A surface Ru atom (bonded to H and 9 Ru; 1.2 Å below the adsorbate-free surface's top heavy atom) beside intact adsorbed AlH3(NMe3) on O-precovered Ru(0001) (0.25 ML, hcp sites, 2×2) (adsorption density 0.99 nm⁻²) was studied in RPBE ΔSCF on r2SCAN+rVV10 geometries (remark: its lab check passed, but had no case like this; at best metastable, as a reacted form is lower), where its binding energy of the Ru 3d5/2 photoemission line (zero at the Fermi level, calibrated using one measured line) equals 279.68 eV and its Ru 3d5/2 chemical shift referenced to the substrate's own Ru 3d5/2 line equals -0.31 eV.